{"compound": "C3H4N6O", "space_group": "P2_1/c", "method": "DFT-HSE06", "calculated direct band gap [eV]": 4.32, "bandgap calculated with spin–orbit coupling (SOC) [eV]": 4.20}
{"compound": "TiZnY2O6", "space_group": "P2_1/c", "method": "DFT-HSE06", "calculated direct band gap [eV]": 4.82, "bandgap calculated with spin–orbit coupling (SOC) [eV]": 4.81}
{"compound": "C14H26CoO6", "space_group": "P-1", "method": "DFT-HSE06", "calculated direct band gap [eV]": 3.92}
{"compound": "CaAs2S4", "space_group": "P1", "method": "DFT-HSE06", "calculated direct band gap [eV]": 1.99, "bandgap calculated with spin–orbit coupling (SOC) [eV]": 1.93}
{"compound": "BaVBF10", "space_group": "Pnma", "method": "DFT-HSE06", "calculated direct band gap [eV]": 4.81, "bandgap calculated with spin–orbit coupling (SOC) [eV]": 4.80}
{"compound": "PaTlGeO5", "space_group": "C2/c", "method": "DFT-HSE06", "calculated direct band gap [eV]": 4.14, "bandgap calculated with spin–orbit coupling (SOC) [eV]": 4.01, "calculated SOC-corrected minimum direct gap [eV]": 4.01}
{"compound": "SrCaNI", "space_group": "R3m", "method": "r²SCAN+rVV10", "calculated direct band gap [eV]": 2.48, "bandgap calculated with spin–orbit coupling (SOC) [eV]": 2.44}
{"compound": "MnHfSe3", "space_group": "Ama2", "method": "DFT-HSE06", "calculated direct band gap [eV]": 1.52, "bandgap calculated with spin–orbit coupling (SOC) [eV]": 1.52}
{"compound": "ZnRb2I4", "space_group": "P2_1/m", "method": "r²SCAN+rVV10", "calculated direct band gap [eV]": 3.59, "bandgap calculated with spin–orbit coupling (SOC) [eV]": 3.37}
{"compound": "MoCaO3", "space_group": "P2_1/c", "method": "DFT-HSE06", "calculated direct band gap [eV]": 1.38}
{"compound": "KNb3O6(SeO3)2", "space_group": "Pbcm", "method": "DFT-HSE06", "calculated direct band gap [eV]": 3.91, "bandgap calculated with spin–orbit coupling (SOC) [eV]": 3.82}
{"compound": "NpIn2TlBr6", "space_group": "R3", "method": "r²SCAN+rVV10", "calculated direct band gap [eV]": 1.92, "bandgap calculated with spin–orbit coupling (SOC) [eV]": 1.70}
{"compound": "C8H10N2O7S", "space_group": "P-1", "method": "r²SCAN+rVV10", "calculated direct band gap [eV]": 3.36}
{"compound": "K4RuN6O12", "space_group": "R-3", "method": "DFT-HSE06", "calculated direct band gap [eV]": 4.05, "bandgap calculated with spin–orbit coupling (SOC) [eV]": 3.98}
{"compound": "C10H7N3O5Zn", "space_group": "Cc", "method": "DFT-HSE06", "calculated direct band gap [eV]": 4.68, "bandgap calculated with spin–orbit coupling (SOC) [eV]": 4.66}
{"compound": "Sn2Sb2Te5", "space_group": "P-3m1", "method": "DFT-HSE06", "calculated direct band gap [eV]": 0.44, "bandgap calculated with spin–orbit coupling (SOC) [eV]": 0.12, "calculated SOC-corrected minimum direct gap [eV]": 0.12}